Simulation summary

cesium sodium arsenide Cs$_{2}$NaAs in P6$_{3}$/mmc, hexagonal
functional: HSE06
volume: 42.4 Å³ per atom

europium titanium oxide Eu$_{2}$Ti$_{2}$O$_{5}$ in P4/mmm, tetragonal
functional: r2SCAN
volume: 12.7 Å³ per atom

HgCd$_{2}$Mg$_{2}$SeTe$_{4}$ in C2, monoclinic
functional: PET-OMat-S+D3(BJ) (machine-learned potential)
volume: 32.6 Å³ per atom

Ru-Ag-Cu-Ni compound Ru$_{4}$Ag$_{2}$Cu$_{5}$Ni in Cm, monoclinic
functional: PET-OMat-S (machine-learned potential)
volume: 13.7 Å³ per atom